| formula | case | theory | remark | distance of the departing oxygen atom from the attacked aluminum atom [Å] | Al(attacked)–H(attacking, from the molecule) distance [Å] | r(attacking H···transferred H) [Å] | distance between the leaving-group oxygen and the transferring hydrogen [Å] |
|---|---|---|---|---|---|---|---|
| Al3O3N (amorphous) | reaction Al-O + H2 → Al-H + H-O of one molecule with one Al-O bond, at one 1.76 Å bond picked as typical, with the attacked Al bonded to 2 O and 2 N, and the leaving O to 3 Al at angles of 93° and 137° to the bond, with the molecule beside it, before it reacts | r2SCAN+rVV10 | a learned potential made the glass | 1.77 | 2.79 | 0.75 | 3.29 |